Simulation summary

Al2GeSiO7 (space group Cm) | SevenNet-0+D3(BJ) (machine-learned potential) | formation energy: -2.6 eV atom⁻¹